Simulation summary

formula; system; theory; remark; ¹⁷O quadrupole coupling C_Q (eQV_zz/h) [MHz]
amorphous GaZnO_x (Ga/Zn = 5/1); O atom (bonded to 2 Ga and 1 Zn at 1.82 to 2.05 Å), pristine structure from quench run 4; LAK on r2SCAN geometries; "such values missed their lab check; a learned potential made the glass"; 5.20